Simulation summary

Formula  Space group  Functional  Absorptive part of the interband relative permittivity at 0.5 eV  Absorptive part of the interband relative permittivity at 0.75 eV  Absorptive part of the interband relative permittivity at 1 eV  Absorptive part of the interband relative permittivity at 1.25 eV  Absorptive part of the interband relative permittivity at 1.5 eV  Absorptive part of the interband relative permittivity at 2 eV
YSc2Au intermetallic  Immm  r2SCAN  71  47  27  21  19  15
Sr3In2Sn4 intermetallic  C2/m  r2SCAN  14  17  19  20  22  22
Zr2B  R3m  r2SCAN  70  51  49  34  27  19
Nb4WRh intermetallic  P2/m  r2SCAN  130  88  66  54  49  30